DFT results

When MoPt$_{2}$ [Immm] ((111) top surface, current in that plane and perpendicular to [1-10], single crystal with fully diffuse surfaces) is calculated with PBEsol + a Boltzmann size-effect model (remark: not checked against measurements; its bulk resistivity comes from a calculation that missed its lab check; the lattice has imaginary phonons at 295 K in one or more functionals), the thin-film resistivity at 295 K (5 nm thick) is 40.8 μΩ cm, the thin-film resistivity at 295 K (10 nm thick) is 32.5 μΩ cm and the thin-film resistivity at 295 K (20 nm thick) is 28.1 μΩ cm.